First-principles data

GaAlPAs (space group Pmm2), -2.4% uniaxial strain along [010], other dimensions held | PBE0@PBE | computed lowest direct bandgap: 2.557 eV